Computed values

* Ru(0001), with a quarter layer of O in hcp hollows (2×2), surface Ru atom (bonded to O and 9 Ru, and to Cl of the adsorbate; 1.1 Å below the adsorbate-free surface's top heavy atom; one of 2 alike) beside intact adsorbed NbCl5, coverage 0.99 per nm²: r²SCAN+rVV10 Ru–O bond length 2.02 Å, minimum Ru–Ru bond length 2.58 Å, length of the longest ruthenium–ruthenium bond 2.86 Å, bond length between surface Ru and adsorbate Cl 2.47 Å